Calculated properties

ωB97M-V/SMD//B3LYP-D4 gives the aqueous cleavage of the B-N bond of B(OH)2-NHBH2 (a cluster model of boron nitride) by water (pure water, 3 explicit water molecules added, via the associative pathway) (remark: this method missed its lab check) a relative electronic energy of the pre-reactive complex (separated reactants set to zero) of -25.8 kJ/mol, an electronic energy of the first transition state (B-O bond formation) relative to the separated reactants of 3.6 kJ/mol, a relative electronic energy of the adduct intermediate (separated reactants set to zero) of -0.9 kJ/mol, an electronic energy of the second transition state (B–N bond breaking with 4 hydrogen transfers) with respect to the isolated reactants of 65.6 kJ/mol and an electronic energy of the post-reactive complex measured from the reactants at infinite separation of -55.3 kJ/mol.